Simulation summary

Q: What does GGA-PBE give for trigonal PbSiGe2 (P3m1) (+1.6% (0001) biaxial strain, out-of-plane dimension fixed)?
A: The mean nearest-neighbour distance is 2.570 Å, the distance from germanium to the closest atom in its first coordination shell is 2.427 Å and the maximum distance from Ge to its first-shell neighbors is 2.813 Å.

Q: What does r²SCAN+D3(BJ) give for monoclinic ordered WS0.25Se1.5Te0.25 (Cm) (-2.25% (100) biaxial strain, out-of-plane dimension fixed)?
A: The mean nearest-neighbour distance is 2.501 Å, the distance from tungsten to the closest atom in its first coordination shell is 2.393 Å and the maximum distance from W to its first-shell neighbors is 2.694 Å.

Q: What does GGA-PBEsol give for hexagonal Mg2Pt (P6222) (in the Mg2Ni lattice)?
A: The mean nearest-neighbour distance is 2.624 Å and the mean Pt-site bond distance (CN = 10) is 2.635 Å.

Q: What does GGA-PBEsol give for cubic LiNiAl2 (Fm-3m) (in the LiIrAl2 lattice)?
A: The mean nearest-neighbour distance is 2.595 Å and the mean Ni-site bond distance (CN = 8) is 2.595 Å.

Q: What does GGA-PBEsol give for trigonal lithium hexafluorozirconate (+1% (0001) biaxial strain, out-of-plane dimension fixed)?
A: The mean nearest-neighbour distance is 2.025 Å.

Q: What does GGA-PBEsol give for orthorhombic TaTi3Si4 (Pmmm) (+1.6% [100] uniaxial strain, lateral dimensions fixed)?
A: The mean nearest-neighbour distance is 2.605 Å, the distance from titanium to the closest atom in its first coordination shell is 2.587 Å and the maximum distance from Ti to its first-shell neighbors is 2.890 Å.

Task: estimate the r²SCAN result for rhombohedral TaW6Mo (R-3m) (shear strain of +4.5% between the [0001] and [1-100] directions).
Answer: mean nearest-neighbour distance 2.731 Å, distance from tungsten to the closest atom in its first coordination shell 2.728 Å and maximum distance from W to its first-shell neighbors 2.809 Å

Q: What does PBE+D3(BJ) give for HfPtSe4 (P-3m1) (on the lattice of TiPtSe4)?
A: The mean nearest-neighbour distance is 2.568 Å and the mean Hf-site bond distance (CN = 6) is 2.649 Å.

Task: estimate the GGA-PBEsol result for orthorhombic AgSeVO5 (Pbcm) (+1.5% (100) biaxial strain, out-of-plane dimension fixed).
Answer: mean nearest-neighbour distance 1.783 Å, distance from vanadium to the closest atom in its first coordination shell 1.618 Å and maximum distance from V to its first-shell neighbors 2.017 Å

Task: estimate the GGA-PBE result for TiPt2Pd (P4mm) (on the lattice of TiCo2Pd).
Answer: mean nearest-neighbour distance 2.580 Å and mean Pt-site bond distance (CN = 12) 2.696 Å

Q: What does GGA-PBE give for trigonal ordered Na1.5Li1.5Bi (P3m1) (in the Na3Li3Sb2 lattice)?
A: The mean nearest-neighbour distance is 2.945 Å and the mean Bi-site bond distance (CN = 11) is 3.146 Å.

Q: What does GGA-PBE give for orthorhombic Ti2NbAl5 (Pmm2) (-3% (100) biaxial strain, out-of-plane dimension fixed)?
A: The mean nearest-neighbour distance is 2.718 Å, the distance from aluminum to the closest atom in its first coordination shell is 2.685 Å and the maximum distance from Al to its first-shell neighbors is 2.897 Å.